[rev-vdW-DF2] WSnS2Te2 in Cm, no. 8, Sb at the Te position (Sb_Te) (9-fold site), 1-in-12 replacement: electronic DOS in a window of about ±0.4 eV centered on the Fermi energy = 0.391 states/eV per atom
[GLLB-SC] MgZn5STe4Se in Pm: calculated band gap = 1.76 eV
[HISS] Sn2PtS4Se2 in Cm, no. 8, nanosheet, 2 layers thick: calculated lowest direct bandgap = 2.324 eV, reciprocal of the direction-averaged inverse hole effective mass = 0.402 m0
[HSE12] Ca2AgO6At in R3, no. 146: calculated largest spacing between adjacent energy levels near the Fermi level = 3.198 eV, calculated E_LUMO − E_HOMO = 0.894 eV